Relaxed structures from a DFT study of the step N-H* + N-Hf(NH2)3* → (N)2Hf(NH2)2* + NH3 (earlier: HfCl4 binds at N-H and loses Cl as HCl, then NH3 replaces the grafted group's Cl with NH2, releasing HCl (three times)) on AlN(10-10), with one NH2 on each top Al and one H on each top N

They can include metastable forms, forms that only their symmetry keeps from distorting, and reference structures, such as a clean host or a free molecule. Many lattices were held, and may come from another functional. Learned potentials proposed many of the starting structures, and made any amorphous part.

A slab (48 Al, 41 H, 1 Hf and 63 N atoms), relaxed in r2SCAN+rVV10 with the first 72 atoms held:
153
Lattice="10.556 0 0 -4.6852 8.7729 0 0 0 27" pbc="T T F"
H 1.182 0.505 4.75
H 3.92 1.971 4.75
H 6.657 3.428 4.75
H -1.161 4.895 4.75
H 1.577 6.352 4.75
H 4.315 7.818 4.75
H 2.739 0.37 5.226
H 5.476 1.83 5.225
H 8.215 3.294 5.226
H 0.396 4.754 5.226
H 3.135 6.218 5.226
H 5.872 7.679 5.226
N 1.778 0.233 5.52
N 4.515 1.695 5.52
N 7.253 3.156 5.52
N -0.566 4.62 5.52
N 2.173 6.081 5.521
N 4.91 7.544 5.52
H 8.093 1.277 6.415
H 0.274 2.738 6.415
H 3.012 4.201 6.415
H 5.75 5.662 6.415
H -2.068 7.125 6.415
H 0.67 8.586 6.415
Al 1.391 0.721 7.24
Al 4.128 2.183 7.24
Al 6.866 3.645 7.24
Al -0.952 5.107 7.24
Al 1.786 6.569 7.24
Al 4.524 8.031 7.24
N 8.298 0.921 7.358
N 0.48 2.384 7.357
N 3.218 3.846 7.357
N 5.956 5.308 7.357
N -1.863 6.77 7.357
N 0.875 8.232 7.357
Al 6.633 0.752 8.207
N 3.023 0.95 8.173
Al 9.371 2.214 8.207
N 5.761 2.412 8.173
Al 1.553 3.676 8.207
N -2.057 3.875 8.173
Al 4.29 5.138 8.207
N 0.681 5.337 8.173
Al 7.028 6.6 8.207
N 3.418 6.799 8.173
Al -0.79 8.062 8.207
N -4.4 8.261 8.173
Al 0.003 0.001 9.963
N 6.924 0.212 9.982
Al 2.741 1.463 9.963
N -0.894 1.674 9.982
Al 5.479 2.925 9.963
N 1.844 3.136 9.982
Al -2.339 4.387 9.963
N 4.581 4.598 9.982
Al 0.398 5.849 9.963
N -3.237 6.06 9.982
Al 3.136 7.311 9.963
N -0.499 7.522 9.982
Al 5.278 0.001 10.881
N 1.648 0.214 10.866
Al 8.016 1.463 10.881
N 4.386 1.676 10.866
Al 0.198 2.925 10.881
N 7.124 3.138 10.866
Al 2.936 4.387 10.881
N -0.694 4.6 10.866
Al 5.673 5.849 10.881
N 2.043 6.062 10.866
Al -2.145 7.311 10.881
N 4.781 7.524 10.866
Al 1.37 0.734 12.654
N 8.296 0.945 12.665
Al 4.11 2.197 12.654
N 0.476 2.407 12.67
Al 6.845 3.656 12.659
N 3.214 3.868 12.669
Al -0.973 5.119 12.655
N 5.952 5.328 12.671
Al 1.767 6.579 12.655
N -1.868 6.792 12.668
Al 4.502 8.042 12.653
N 0.872 8.253 12.667
N 3.414 6.789 13.549
N -4.406 8.253 13.548
Al 6.65 0.734 13.565
N 3.02 0.945 13.551
Al -1.173 2.195 13.568
N 5.751 2.406 13.558
Al 1.57 3.656 13.571
N -2.063 3.872 13.56
Al 4.307 5.114 13.576
N 0.672 5.329 13.554
Al -3.514 6.579 13.568
Al -0.774 8.043 13.563
Al 10.537 0.024 15.318
N 6.936 0.216 15.341
Al 2.732 1.492 15.323
Al 5.468 2.943 15.341
Al 8.195 4.407 15.338
Al 0.391 5.875 15.327
Al 3.129 7.331 15.325
N -0.896 1.678 15.355
N 1.849 3.139 15.36
N 4.583 4.595 15.366
N -3.231 6.071 15.363
N -0.504 7.524 15.354
N 1.648 0.214 16.157
N 4.396 1.643 16.183
N 7.135 3.107 16.178
N -0.687 4.59 16.182
N 2.059 6.038 16.167
N 4.8 7.498 16.17
Al 8.028 1.442 16.294
Al 0.209 2.901 16.278
Al 2.945 4.371 16.306
Al 5.689 5.826 16.302
Al -2.143 7.329 16.254
Al 0.628 8.738 16.281
H 1.441 0.597 17.091
H 6.931 3.511 17.11
H 1.82 6.417 17.096
H 4.562 7.852 17.108
H 4.245 1.872 17.171
H -0.778 4.847 17.168
N 8.366 0.883 17.999
N 0.491 2.407 18.02
N 5.984 5.205 17.991
N 0.938 8.196 17.977
N 3.147 4.017 18.078
N -1.994 7.086 18.106
H 1.924 8.235 18.236
H 9.3 0.974 18.38
H 1.296 2.906 18.395
H 5.153 4.762 18.383
H -1.943 6.115 18.404
H 3.34 3.134 18.538
H -2.843 7.446 18.54
H -0.267 2.562 18.676
H 6.426 5.739 18.726
H 7.704 1.027 18.75
H 2.809 4.67 18.775
H 2.083 0.961 19.156
N 3.004 0.83 19.563
Hf -0.321 8.019 19.573
H 3.091 1.511 20.311
N -0.529 6.104 20.383
H -1.339 5.501 20.472
H 6.301 0.649 21.007
H 0.178 5.739 21.012
N 0.932 8.676 21.064
H 0.904 8.37 22.029

A slab (48 Al, 41 H, 1 Hf and 63 N atoms), relaxed in rev-vdW-DF2 with the first 72 atoms held:
153
Lattice="10.556 0 0 -4.6852 8.7729 0 0 0 27" pbc="T T F"
H 1.182 0.505 4.75
H 3.92 1.971 4.75
H 6.657 3.428 4.75
H -1.161 4.895 4.75
H 1.577 6.352 4.75
H 4.315 7.818 4.75
H 2.739 0.37 5.226
H 5.476 1.83 5.225
H 8.215 3.294 5.226
H 0.396 4.754 5.226
H 3.135 6.218 5.226
H 5.872 7.679 5.226
N 1.778 0.233 5.52
N 4.515 1.695 5.52
N 7.253 3.156 5.52
N -0.566 4.62 5.52
N 2.173 6.081 5.521
N 4.91 7.544 5.52
H 8.093 1.277 6.415
H 0.274 2.738 6.415
H 3.012 4.201 6.415
H 5.75 5.662 6.415
H -2.068 7.125 6.415
H 0.67 8.586 6.415
Al 1.391 0.721 7.24
Al 4.128 2.183 7.24
Al 6.866 3.645 7.24
Al -0.952 5.107 7.24
Al 1.786 6.569 7.24
Al 4.524 8.031 7.24
N 8.298 0.921 7.358
N 0.48 2.384 7.357
N 3.218 3.846 7.357
N 5.956 5.308 7.357
N -1.863 6.77 7.357
N 0.875 8.232 7.357
Al 6.633 0.752 8.207
N 3.023 0.95 8.173
Al 9.371 2.214 8.207
N 5.761 2.412 8.173
Al 1.553 3.676 8.207
N -2.057 3.875 8.173
Al 4.29 5.138 8.207
N 0.681 5.337 8.173
Al 7.028 6.6 8.207
N 3.418 6.799 8.173
Al -0.79 8.062 8.207
N -4.4 8.261 8.173
Al 0.003 0.001 9.963
N 6.924 0.212 9.982
Al 2.741 1.463 9.963
N -0.894 1.674 9.982
Al 5.479 2.925 9.963
N 1.844 3.136 9.982
Al -2.339 4.387 9.963
N 4.581 4.598 9.982
Al 0.398 5.849 9.963
N -3.237 6.06 9.982
Al 3.136 7.311 9.963
N -0.499 7.522 9.982
Al 5.278 0.001 10.881
N 1.648 0.214 10.866
Al 8.016 1.463 10.881
N 4.386 1.676 10.866
Al 0.198 2.925 10.881
N 7.124 3.138 10.866
Al 2.936 4.387 10.881
N -0.694 4.6 10.866
Al 5.673 5.849 10.881
N 2.043 6.062 10.866
Al -2.145 7.311 10.881
N 4.781 7.524 10.866
Al 1.371 0.731 12.669
N 8.294 0.947 12.677
Al 4.11 2.194 12.668
N 0.474 2.408 12.682
Al 6.846 3.653 12.673
N 3.213 3.87 12.681
Al -0.973 5.117 12.669
N 5.951 5.33 12.683
Al 1.768 6.577 12.669
N -1.869 6.794 12.68
Al 4.503 8.039 12.667
N 0.871 8.255 12.68
Al 6.651 0.731 13.593
N 3.019 0.946 13.58
Al -1.172 2.192 13.596
N 5.75 2.407 13.588
Al 1.571 3.653 13.598
N -2.064 3.873 13.589
Al 4.308 5.11 13.605
N 0.671 5.33 13.581
Al -3.513 6.575 13.597
N 3.413 6.789 13.577
Al -0.773 8.04 13.591
N -4.408 8.254 13.577
Al 10.537 0.019 15.357
N 6.934 0.219 15.381
Al 2.734 1.488 15.362
N 9.657 1.68 15.394
Al 5.469 2.939 15.382
N 1.848 3.143 15.399
Al 8.194 4.403 15.378
N 4.581 4.598 15.407
Al 0.392 5.871 15.364
N -3.235 6.073 15.405
Al 3.13 7.327 15.362
N -0.506 7.526 15.393
N 1.644 0.217 16.217
N 4.394 1.644 16.244
N 7.134 3.11 16.24
N -0.689 4.592 16.238
N 2.055 6.041 16.223
N 4.796 7.501 16.23
Al 0.21 2.898 16.33
Al -2.142 7.328 16.311
Al 0.629 8.735 16.338
Al 8.029 1.44 16.352
Al 2.945 4.371 16.363
Al 5.688 5.824 16.361
H 1.426 0.614 17.155
H 4.238 1.88 17.24
H 6.92 3.532 17.175
H -0.786 4.858 17.231
H 1.806 6.437 17.155
H 4.547 7.867 17.172
N 0.955 8.182 18.043
N 8.375 0.863 18.065
N 0.501 2.395 18.083
N 3.148 4.021 18.149
N 5.991 5.181 18.056
N -1.987 7.082 18.175
H 1.952 8.229 18.295
H 9.319 0.964 18.443
H 1.315 2.906 18.45
H 5.141 4.751 18.45
H -1.928 6.102 18.475
H 3.358 3.135 18.618
H -2.846 7.442 18.614
H -0.262 2.565 18.744
H 7.712 1.035 18.822
H 2.796 4.681 18.846
H 6.439 5.723 18.794
H 2.096 0.956 19.238
N 3.022 0.825 19.656
Hf -0.298 8.008 19.654
H 3.099 1.5 20.422
N -0.506 6.077 20.453
H -1.337 5.498 20.587
H 0.228 5.683 21.047
H 6.326 0.664 21.085
N 0.967 8.67 21.143
H 0.961 8.344 22.112

A slab (48 Al, 41 H, 1 Hf and 63 N atoms), relaxed in PBEsol with the first 72 atoms held:
153
Lattice="10.556 0 0 -4.6852 8.7729 0 0 0 27" pbc="T T F"
H 1.182 0.505 4.75
H 3.92 1.971 4.75
H 6.657 3.428 4.75
H -1.161 4.895 4.75
H 1.577 6.352 4.75
H 4.315 7.818 4.75
H 2.739 0.37 5.226
H 5.476 1.83 5.225
H 8.215 3.294 5.226
H 0.396 4.754 5.226
H 3.135 6.218 5.226
H 5.872 7.679 5.226
N 1.778 0.233 5.52
N 4.515 1.695 5.52
N 7.253 3.156 5.52
N -0.566 4.62 5.52
N 2.173 6.081 5.521
N 4.91 7.544 5.52
H 8.093 1.277 6.415
H 0.274 2.738 6.415
H 3.012 4.201 6.415
H 5.75 5.662 6.415
H -2.068 7.125 6.415
H 0.67 8.586 6.415
Al 1.391 0.721 7.24
Al 4.128 2.183 7.24
Al 6.866 3.645 7.24
Al -0.952 5.107 7.24
Al 1.786 6.569 7.24
Al 4.524 8.031 7.24
N 8.298 0.921 7.358
N 0.48 2.384 7.357
N 3.218 3.846 7.357
N 5.956 5.308 7.357
N -1.863 6.77 7.357
N 0.875 8.232 7.357
Al 6.633 0.752 8.207
N 3.023 0.95 8.173
Al 9.371 2.214 8.207
N 5.761 2.412 8.173
Al 1.553 3.676 8.207
N -2.057 3.875 8.173
Al 4.29 5.138 8.207
N 0.681 5.337 8.173
Al 7.028 6.6 8.207
N 3.418 6.799 8.173
Al -0.79 8.062 8.207
N -4.4 8.261 8.173
Al 0.003 0.001 9.963
N 6.924 0.212 9.982
Al 2.741 1.463 9.963
N -0.894 1.674 9.982
Al 5.479 2.925 9.963
N 1.844 3.136 9.982
Al -2.339 4.387 9.963
N 4.581 4.598 9.982
Al 0.398 5.849 9.963
N -3.237 6.06 9.982
Al 3.136 7.311 9.963
N -0.499 7.522 9.982
Al 5.278 0.001 10.881
N 1.648 0.214 10.866
Al 8.016 1.463 10.881
N 4.386 1.676 10.866
Al 0.198 2.925 10.881
N 7.124 3.138 10.866
Al 2.936 4.387 10.881
N -0.694 4.6 10.866
Al 5.673 5.849 10.881
N 2.043 6.062 10.866
Al -2.145 7.311 10.881
N 4.781 7.524 10.866
Al 1.37 0.731 12.663
N 8.295 0.946 12.672
Al 4.11 2.195 12.662
N 0.474 2.408 12.679
Al 6.845 3.654 12.667
N 3.214 3.869 12.675
Al -0.973 5.117 12.662
N 5.953 5.331 12.681
Al 1.768 6.578 12.663
N -1.869 6.793 12.675
Al 4.503 8.04 12.66
N 0.871 8.254 12.675
Al 6.651 0.733 13.58
N 3.019 0.945 13.567
Al 9.383 2.192 13.586
N 5.749 2.407 13.575
Al 1.573 3.653 13.586
N -2.065 3.874 13.576
Al 4.308 5.112 13.592
N 0.671 5.327 13.566
Al -3.509 6.577 13.592
N 3.414 6.789 13.563
Al -0.774 8.039 13.577
N -4.407 8.253 13.566
Al 10.536 0.016 15.342
Al 2.734 1.487 15.345
Al 0.392 5.869 15.343
Al 3.129 7.329 15.343
N 6.936 0.222 15.363
N 9.654 1.677 15.381
Al 5.469 2.939 15.366
N 1.852 3.145 15.385
Al 8.192 4.403 15.36
N 4.579 4.599 15.39
N -3.227 6.081 15.402
N -0.508 7.522 15.372
N 1.64 0.221 16.199
N 4.396 1.639 16.224
N 7.132 3.113 16.222
N -0.689 4.587 16.212
N 2.052 6.046 16.201
N 4.793 7.5 16.214
Al 8.023 1.446 16.334
Al 0.211 2.895 16.3
Al 2.943 4.381 16.342
Al 5.688 5.826 16.334
Al -2.133 7.34 16.309
Al 0.627 8.725 16.302
H 1.411 0.647 17.126
H 6.893 3.576 17.14
H 1.786 6.485 17.118
H 4.527 7.889 17.147
H 4.232 1.883 17.218
H -0.814 4.858 17.199
N 8.382 0.852 18.037
N 0.544 2.389 18.042
N 6.018 5.145 18.003
N 0.991 8.127 17.987
N 3.133 4.015 18.124
N -1.891 7.195 18.17
H 1.978 8.331 18.223
H 9.341 0.939 18.384
H 1.338 2.961 18.384
H 5.174 4.737 18.432
H 3.348 3.127 18.597
H -1.698 6.279 18.594
H -2.746 7.519 18.644
H -0.217 2.493 18.719
H 6.559 5.635 18.716
H 7.75 1.004 18.83
H 2.933 4.73 18.826
H 2.169 1.155 19.099
N 3.081 1.049 19.562
Hf -0.209 8.276 19.628
H 3.085 1.677 20.372
H 0.315 5.746 20.672
N -0.322 6.544 20.742
H 5.921 1.593 20.797
N 5.708 0.596 20.864
H -0.939 6.37 21.539
H 6.136 0.237 21.719

A slab (48 Al, 38 H, 1 Hf and 62 N atoms), relaxed in r2SCAN+rVV10 with the first 72 atoms held:
149
Lattice="10.556 0 0 -4.6852 8.7729 0 0 0 25" pbc="T T F"
H 1.182 0.505 4.75
H 3.92 1.971 4.75
H 6.657 3.428 4.75
H -1.161 4.895 4.75
H 1.577 6.352 4.75
H 4.315 7.818 4.75
H 2.739 0.37 5.226
H 5.476 1.83 5.225
H 8.215 3.294 5.226
H 0.396 4.754 5.226
H 3.135 6.218 5.226
H 5.872 7.679 5.226
N 1.778 0.233 5.52
N 4.515 1.695 5.52
N 7.253 3.156 5.52
N -0.566 4.62 5.52
N 2.173 6.081 5.521
N 4.91 7.544 5.52
H 8.093 1.277 6.415
H 0.274 2.738 6.415
H 3.012 4.201 6.415
H 5.75 5.662 6.415
H -2.068 7.125 6.415
H 0.67 8.586 6.415
Al 1.391 0.721 7.24
Al 4.128 2.183 7.24
Al 6.866 3.645 7.24
Al -0.952 5.107 7.24
Al 1.786 6.569 7.24
Al 4.524 8.031 7.24
N 8.298 0.921 7.358
N 0.48 2.384 7.357
N 3.218 3.846 7.357
N 5.956 5.308 7.357
N -1.863 6.77 7.357
N 0.875 8.232 7.357
Al 6.633 0.752 8.207
N 3.023 0.95 8.173
Al 9.371 2.214 8.207
N 5.761 2.412 8.173
Al 1.553 3.676 8.207
N -2.057 3.875 8.173
Al 4.29 5.138 8.207
N 0.681 5.337 8.173
Al 7.028 6.6 8.207
N 3.418 6.799 8.173
Al -0.79 8.062 8.207
N -4.4 8.261 8.173
Al 0.003 0.001 9.963
N 6.924 0.212 9.982
Al 2.741 1.463 9.963
N -0.894 1.674 9.982
Al 5.479 2.925 9.963
N 1.844 3.136 9.982
Al -2.339 4.387 9.963
N 4.581 4.598 9.982
Al 0.398 5.849 9.963
N -3.237 6.06 9.982
Al 3.136 7.311 9.963
N -0.499 7.522 9.982
Al 5.278 0.001 10.881
N 1.648 0.214 10.866
Al 8.016 1.463 10.881
N 4.386 1.676 10.866
Al 0.198 2.925 10.881
N 7.124 3.138 10.866
Al 2.936 4.387 10.881
N -0.694 4.6 10.866
Al 5.673 5.849 10.881
N 2.043 6.062 10.866
Al -2.145 7.311 10.881
N 4.781 7.524 10.866
Al 1.371 0.736 12.654
N 8.296 0.942 12.669
Al 4.11 2.192 12.659
N 0.475 2.408 12.668
Al 6.843 3.658 12.654
N 3.215 3.865 12.671
Al -0.972 5.117 12.657
N 5.951 5.332 12.668
Al 1.765 6.581 12.651
N -1.867 6.79 12.669
Al 4.505 8.042 12.657
N 0.871 8.255 12.667
N 0.681 5.328 13.55
N 3.409 6.785 13.55
Al 6.647 0.735 13.564
N 3.012 0.944 13.555
Al -1.171 2.196 13.569
N 5.757 2.41 13.555
Al 1.569 3.651 13.569
N 8.486 3.867 13.55
Al 4.309 5.114 13.569
Al -3.514 6.583 13.569
Al -0.777 8.044 13.564
N -4.402 8.259 13.55
Al -0.001 0.036 15.323
N 6.925 0.208 15.349
Al 2.756 1.488 15.343
Al 5.447 2.925 15.343
Al 8.188 4.409 15.323
Al 0.385 5.868 15.32
Al 3.125 7.332 15.32
N -0.493 7.521 15.349
N -0.886 1.687 15.359
N 1.841 3.133 15.363
N 4.589 4.601 15.363
N 7.307 6.063 15.359
N -0.7 4.592 16.14
N 4.79 7.524 16.139
Al 5.271 0.015 16.241
N 1.667 0.191 16.186
N 4.378 1.69 16.215
N 7.131 3.109 16.186
N 2.061 6.027 16.193
Al 8.037 1.426 16.288
Al 0.195 2.942 16.285
Al 2.964 4.337 16.274
Al 5.663 5.863 16.284
Al -2.124 7.274 16.288
H -0.898 5.001 17.07
H 4.561 7.916 17.069
H 1.528 0.466 17.165
H 6.979 3.376 17.165
H 1.89 6.348 17.151
N 8.361 0.824 17.978
N -1.801 6.671 17.978
N 0.408 2.749 18.08
N 3.252 3.804 18.058
N 5.705 5.582 18.08
N 0.612 8.743 18.061
Hf 4.348 1.754 18.395
H 9.118 1.207 18.529
H 2.328 3.749 18.498
H 3.816 4.542 18.493
H -2.54 6.261 18.534
H 7.588 0.532 18.562
H 0.947 2.036 18.559
H 6.005 4.739 18.559
H -1.128 7.155 18.559
H -0.295 3.12 18.707
H 5.79 6.374 18.704
H 0.985 8.047 18.694
N 2.7 1.07 19.436
N 5.839 2.742 19.429
H 6.764 2.341 19.543
H 2.519 0.079 19.56
H 2.22 1.575 20.174
H 5.692 3.42 20.168

A slab (48 Al, 38 H, 1 Hf and 62 N atoms), relaxed in rev-vdW-DF2 with the first 72 atoms held:
149
Lattice="10.556 0 0 -4.6852 8.7729 0 0 0 25" pbc="T T F"
H 1.182 0.505 4.75
H 3.92 1.971 4.75
H 6.657 3.428 4.75
H -1.161 4.895 4.75
H 1.577 6.352 4.75
H 4.315 7.818 4.75
H 2.739 0.37 5.226
H 5.476 1.83 5.225
H 8.215 3.294 5.226
H 0.396 4.754 5.226
H 3.135 6.218 5.226
H 5.872 7.679 5.226
N 1.778 0.233 5.52
N 4.515 1.695 5.52
N 7.253 3.156 5.52
N -0.566 4.62 5.52
N 2.173 6.081 5.521
N 4.91 7.544 5.52
H 8.093 1.277 6.415
H 0.274 2.738 6.415
H 3.012 4.201 6.415
H 5.75 5.662 6.415
H -2.068 7.125 6.415
H 0.67 8.586 6.415
Al 1.391 0.721 7.24
Al 4.128 2.183 7.24
Al 6.866 3.645 7.24
Al -0.952 5.107 7.24
Al 1.786 6.569 7.24
Al 4.524 8.031 7.24
N 8.298 0.921 7.358
N 0.48 2.384 7.357
N 3.218 3.846 7.357
N 5.956 5.308 7.357
N -1.863 6.77 7.357
N 0.875 8.232 7.357
Al 6.633 0.752 8.207
N 3.023 0.95 8.173
Al 9.371 2.214 8.207
N 5.761 2.412 8.173
Al 1.553 3.676 8.207
N -2.057 3.875 8.173
Al 4.29 5.138 8.207
N 0.681 5.337 8.173
Al 7.028 6.6 8.207
N 3.418 6.799 8.173
Al -0.79 8.062 8.207
N -4.4 8.261 8.173
Al 0.003 0.001 9.963
N 6.924 0.212 9.982
Al 2.741 1.463 9.963
N -0.894 1.674 9.982
Al 5.479 2.925 9.963
N 1.844 3.136 9.982
Al -2.339 4.387 9.963
N 4.581 4.598 9.982
Al 0.398 5.849 9.963
N -3.237 6.06 9.982
Al 3.136 7.311 9.963
N -0.499 7.522 9.982
Al 5.278 0.001 10.881
N 1.648 0.214 10.866
Al 8.016 1.463 10.881
N 4.386 1.676 10.866
Al 0.198 2.925 10.881
N 7.124 3.138 10.866
Al 2.936 4.387 10.881
N -0.694 4.6 10.866
Al 5.673 5.849 10.881
N 2.043 6.062 10.866
Al -2.145 7.311 10.881
N 4.781 7.524 10.866
Al 1.373 0.733 12.669
N 8.295 0.944 12.681
Al 4.111 2.189 12.674
N 0.473 2.409 12.681
Al 6.844 3.655 12.669
N 3.214 3.866 12.683
Al -0.971 5.114 12.671
N 5.95 5.333 12.681
Al 1.767 6.578 12.665
N -1.868 6.791 12.681
Al 4.506 8.039 12.671
N 0.87 8.257 12.679
Al 6.649 0.732 13.591
N 3.012 0.945 13.587
Al -1.169 2.192 13.598
N 5.756 2.411 13.587
Al 1.571 3.646 13.597
N 8.485 3.867 13.579
Al 4.311 5.11 13.598
N 0.681 5.328 13.577
Al -3.512 6.578 13.598
N 3.409 6.785 13.577
Al -0.776 8.041 13.591
N -4.402 8.259 13.579
Al 0.001 0.031 15.363
N 6.925 0.21 15.388
Al 2.758 1.484 15.387
N -0.887 1.689 15.4
Al 5.448 2.921 15.387
N 1.839 3.134 15.404
Al 8.19 4.404 15.364
N 4.588 4.602 15.404
Al 0.387 5.862 15.357
N 7.306 6.064 15.4
Al 3.128 7.327 15.357
N -0.495 7.522 15.388
N 1.666 0.191 16.248
N 7.131 3.109 16.249
N -0.701 4.594 16.198
N 2.06 6.028 16.248
N 4.788 7.526 16.198
Al 5.274 0.01 16.296
Al 8.039 1.421 16.344
N 4.377 1.691 16.282
Al 0.195 2.94 16.344
Al 2.965 4.333 16.33
Al 5.664 5.862 16.344
Al -2.121 7.27 16.344
H -0.91 5.022 17.131
H 4.549 7.938 17.13
H 1.521 0.476 17.232
H 6.974 3.388 17.233
H 1.883 6.361 17.21
N 8.379 0.793 18.039
N -1.786 6.64 18.039
N 3.252 3.803 18.129
N 0.618 8.731 18.127
N 0.409 2.748 18.151
N 5.704 5.58 18.152
Hf 4.35 1.748 18.471
H 7.593 0.512 18.627
H 9.128 1.212 18.592
H 0.946 2.027 18.641
H 2.314 3.752 18.564
H 3.818 4.555 18.56
H 6.012 4.735 18.642
H -2.55 6.253 18.594
H -1.115 7.14 18.624
H -0.283 3.155 18.783
H 5.755 6.383 18.781
H 0.997 8.022 18.757
N 2.697 1.054 19.517
N 5.851 2.735 19.51
H 2.522 0.053 19.641
H 6.781 2.324 19.628
H 2.23 1.557 20.275
H 5.697 3.402 20.27

A slab (48 Al, 38 H, 1 Hf and 62 N atoms), relaxed in PBEsol with the first 72 atoms held:
149
Lattice="10.556 0 0 -4.6852 8.7729 0 0 0 25" pbc="T T F"
H 1.182 0.505 4.75
H 3.92 1.971 4.75
H 6.657 3.428 4.75
H -1.161 4.895 4.75
H 1.577 6.352 4.75
H 4.315 7.818 4.75
H 2.739 0.37 5.226
H 5.476 1.83 5.225
H 8.215 3.294 5.226
H 0.396 4.754 5.226
H 3.135 6.218 5.226
H 5.872 7.679 5.226
N 1.778 0.233 5.52
N 4.515 1.695 5.52
N 7.253 3.156 5.52
N -0.566 4.62 5.52
N 2.173 6.081 5.521
N 4.91 7.544 5.52
H 8.093 1.277 6.415
H 0.274 2.738 6.415
H 3.012 4.201 6.415
H 5.75 5.662 6.415
H -2.068 7.125 6.415
H 0.67 8.586 6.415
Al 1.391 0.721 7.24
Al 4.128 2.183 7.24
Al 6.866 3.645 7.24
Al -0.952 5.107 7.24
Al 1.786 6.569 7.24
Al 4.524 8.031 7.24
N 8.298 0.921 7.358
N 0.48 2.384 7.357
N 3.218 3.846 7.357
N 5.956 5.308 7.357
N -1.863 6.77 7.357
N 0.875 8.232 7.357
Al 6.633 0.752 8.207
N 3.023 0.95 8.173
Al 9.371 2.214 8.207
N 5.761 2.412 8.173
Al 1.553 3.676 8.207
N -2.057 3.875 8.173
Al 4.29 5.138 8.207
N 0.681 5.337 8.173
Al 7.028 6.6 8.207
N 3.418 6.799 8.173
Al -0.79 8.062 8.207
N -4.4 8.261 8.173
Al 0.003 0.001 9.963
N 6.924 0.212 9.982
Al 2.741 1.463 9.963
N -0.894 1.674 9.982
Al 5.479 2.925 9.963
N 1.844 3.136 9.982
Al -2.339 4.387 9.963
N 4.581 4.598 9.982
Al 0.398 5.849 9.963
N -3.237 6.06 9.982
Al 3.136 7.311 9.963
N -0.499 7.522 9.982
Al 5.278 0.001 10.881
N 1.648 0.214 10.866
Al 8.016 1.463 10.881
N 4.386 1.676 10.866
Al 0.198 2.925 10.881
N 7.124 3.138 10.866
Al 2.936 4.387 10.881
N -0.694 4.6 10.866
Al 5.673 5.849 10.881
N 2.043 6.062 10.866
Al -2.145 7.311 10.881
N 4.781 7.524 10.866
Al 1.371 0.733 12.662
N 8.296 0.945 12.677
Al 4.11 2.19 12.667
N 0.473 2.408 12.675
Al 6.845 3.656 12.663
N 3.215 3.866 12.678
Al -0.972 5.115 12.666
N 5.95 5.333 12.675
Al 1.766 6.579 12.659
N -1.869 6.791 12.677
Al 4.506 8.041 12.665
N 0.87 8.256 12.674
Al 6.648 0.732 13.58
N 3.012 0.944 13.573
Al -1.169 2.195 13.588
N 5.756 2.411 13.573
Al 1.57 3.648 13.585
N 8.485 3.868 13.57
Al 4.311 5.112 13.585
N 0.68 5.328 13.565
Al -3.514 6.579 13.588
N 3.41 6.786 13.565
Al -0.776 8.041 13.579
N -4.403 8.26 13.57
Al 0.386 5.86 15.342
Al 3.13 7.326 15.342
Al -0.001 0.032 15.35
N 6.924 0.208 15.371
Al 2.754 1.486 15.365
N -0.886 1.693 15.387
Al 5.449 2.926 15.366
N 1.837 3.135 15.386
Al 8.19 4.406 15.351
N 4.589 4.606 15.386
N 7.302 6.065 15.387
N -0.494 7.521 15.371
N 1.667 0.193 16.225
N 7.128 3.109 16.226
N -0.704 4.598 16.19
N 2.061 6.028 16.225
N 4.786 7.531 16.189
Al 5.273 0.011 16.271
Al 8.036 1.424 16.315
N 4.376 1.692 16.253
Al 0.195 2.945 16.33
Al 2.965 4.333 16.303
Al 5.66 5.864 16.329
Al -2.122 7.274 16.315
H -0.927 5.056 17.112
H 4.53 7.97 17.111
H 1.528 0.483 17.21
H 6.965 3.386 17.211
H 1.882 6.362 17.186
N 8.384 0.792 18.002
N -1.786 6.636 18.002
N 0.439 2.728 18.126
N 3.256 3.796 18.092
N 5.705 5.543 18.127
N 0.612 8.741 18.1
Hf 4.345 1.756 18.418
H 9.142 1.216 18.543
H 2.311 3.739 18.518
H 3.833 4.55 18.513
H -2.559 6.244 18.546
H 7.592 0.52 18.591
H 1.024 2.023 18.595
H 5.973 4.667 18.595
H -1.121 7.147 18.588
H 0.991 8.034 18.733
H -0.237 3.12 18.783
H 5.759 6.325 18.781
N 2.692 1.056 19.443
N 5.853 2.739 19.436
H 2.518 0.049 19.523
H 6.787 2.322 19.51
H 2.234 1.526 20.229
H 5.722 3.38 20.224
